DFT results

Crystal	Symmetry	Case	Functional	Remark	Result
HfZrO4	Pc	Si on Hf's site next to a vacancy of O, polar orthorhombic phase, Hf and Zr in alternate (001) planes, charge -1, spin 1/2, on the O site with 2 Hf and 1 Zr at a mean 2.11 Å, about C1 symmetry, nucleus: Zr with 7 O at 2.09 to 2.29 Å, 3.12 Å from the atom with the most spin	r2SCAN on HSE06 geometries	-	⁹¹Zr quadrupole coupling constant CQ 18.5 MHz; Voronoi spin population of the atom 0.090 electrons
baddeleyite (zirconia)	-	fluorine at the oxygen position paired with nitrogen at the oxygen position, charge -1, spin 1/2, on the O site with 4 Zr at a mean 2.21 Å and the O site with 3 Zr at a mean 2.09 Å, about C1 symmetry, nucleus: Zr with 7 O at 2.06 to 2.30 Å, 5.7 Å from the atom with the most spin	PBEsol on HSE06 geometries	not checked against measurements	⁹¹Zr quadrupole coupling constant CQ -23.4 MHz
zirconium silicate	I4_1/amd	aluminum at the silicon position paired with fluorine at the oxygen position, charge -1, spin 1/2, about Cs symmetry, nucleus: Zr with 7 O at 2.16 to 2.34 Å and 1 F at 2.25 Å, with the most spin	r2SCAN on HSE06 geometries	not checked against measurements	⁹¹Zr quadrupole coupling constant CQ -45.6 MHz